Computed values

- Cs2AgPuBr6 (space group Fm-3m): r2SCAN+rVV10 nearest neighbours (Ag–Br) 2.80 Å, nearest neighbours (Pu–Br) 2.84 Å, nearest neighbours (Cs–Br) 3.99 Å
- PtRhZn6 (space group Fmmm, No. 69): r2SCAN nearest neighbours (Zn–Zn) 2.59 Å, nearest neighbours (Rh–Zn) 2.65 Å, nearest neighbours (Pt–Zn) 2.66 Å
- Ba2Pd2Sr (space group Immm, No. 71): r2SCAN nearest neighbours (Pd–Pd) 2.81 Å, nearest neighbours (Sr–Pd) 3.16 Å, nearest neighbours (Ba–Pd) 3.27 Å
- RbCrSe2 (space group R-3m): r2SCAN+rVV10 nearest neighbours (Cr–Se) 2.58 Å, nearest neighbours (Rb–Se) 3.34 Å
- GaI12Sc7 (space group R-3, No. 148): r2SCAN+rVV10 nearest neighbours (Sc–Ga) 2.61 Å, nearest neighbours (Sc–I) 2.92 Å
- Y3HfAl8 (space group P3m1): r2SCAN nearest neighbours (Al–Al) 2.66 Å, nearest neighbours (Hf–Al) 3.15 Å, nearest neighbours (Y–Al) 3.17 Å
- Ti2Ni3Zn (space group P-3m1): r2SCAN nearest neighbours (Ti–Ni) 2.47 Å, nearest neighbours (Ni–Zn) 2.50 Å
- Ir3RhSn4Sr2 (space group P-4m2, No. 115): r2SCAN nearest neighbours (Ir–Sn) 2.64 Å, nearest neighbours (Rh–Sn) 2.64 Å, nearest neighbours (Sr–Sn) 3.45 Å